DFT results

cubic Ir2Si (#225) by r²SCAN => formation energy per atom -0.54 eV per atom
tetragonal WTi3Y4Si4 (#111), no spin by r²SCAN => formation energy per atom -0.67 eV per atom
trigonal Ga3Ni8Mg4Sb2 (#164), no spin by r²SCAN => formation energy per atom -0.27 eV per atom
zircon-type VLuO4 by r²SCAN => formation energy per atom -3.25 eV per atom